DFT results

## stannic sulfide (P3̄m1, no. 164), 1T, tension along [0001], other stresses relaxed
r²SCAN+rVV10 results
gap between the layers (at 9.4% tensile strain): 3.569 Å
gap between the layers (at 10% tensile strain): 3.606 Å
gap between the layers (at 11.2% tensile strain): 3.679 Å
gap between the layers (at 12.5% tensile strain): 3.754 Å
gap between the layers (at 15% tensile strain): 3.904 Å
gap between the layers (at 17.5% tensile strain): 4.054 Å